Ba3CuIn (110) surface (C2/m), 8.4 Å thick layer / HSE / calculated electronic band gap 0.0 eV
ScNi, (110)-oriented film, around 9 angstroms thick, outermost nickel swapped out for copper / BEEF-vdW / average DOS within approximately ±0.2 eV of the Fermi level 0.978 states/eV per atom
Cs2PbPdCl6 (Fm-3m), Pt substituting for Pd, 1 in 4 / GGA-PBEsol / substitution energy 0.8 eV
Ga2TaNbO8 (P2) / GGA-PBEsol / calculated electronic band gap 3.2 eV
CuIn3As2Se2 (P-4m2), neutral As monovacancy, 32-atom cell, chemical potentials of the pure elements / AM05 (remark: doubtful: it includes the strain energy of another functional's geometry) / energy of formation 2.2 eV
SiGe (R3), neutral Ge-on-Si antisite (next to 4 Ge), 32-atom cell / GGA-PBEsol / average DOS within approximately ±0.4 eV of the Fermi level 0.197 states/eV per atom
Mn3CdGe2 (P6/mmm) / HSE / isotropic aggregate VS 2.487 km/s / Debye temperature from elastic constants 305.0 K
La3GeS2 (P-3m1), Si at the Ge position, 1 in every 4 substituted / GGA-PBEsol / substitution energy 0.4 eV
GeCu2O4 (C2/c), Fe substituting for Cu, 1 in 8 / PBEsol+DMFT / max. long-lived d moment (PM state) 3.792 Bohr magnetons / maximum instantaneous local moment of a d shell 3.818 Bohr magnetons
La2I5 (P21/m) / r²SCAN / shortest nearest-neighbor distance 3.218 Å
CoNi2B (110) surface (Cmcm), 7.8 Å thick layer / GGA-PBEsol / average nearest-neighbor distance 1.970 Å / slab thickness between the outermost nuclei 6.836 Å / shortest nearest-neighbor distance 1.891 Å
La5Si2O12 (C2/m) / r²SCAN / formation energy from the elements -3.3 eV/atom
Y3Zn11 (C2/m), neutral interstitial O atom, 28-atom supercell / MS-B86bl / average DOS within approximately ±0.4 eV of the Fermi level 0.398 states/eV per atom
CdHgZnTe3 (P3m1), (11-20) surface, 6.7 Å film / HSE06@PBE / calculated electronic band gap 1.9 eV
Ag3Bi3ZrS8 (R-3m) / B1WC / calculated electronic band gap 1.5 eV
Pb2ZrTiO6 (R3m), In at the Pb position (site 2 of 2), 1 in every 8 substituted / DD-r²SCANH (remark: doubtful) / calculated widest DOS gap near the Fermi level EF 1.805 eV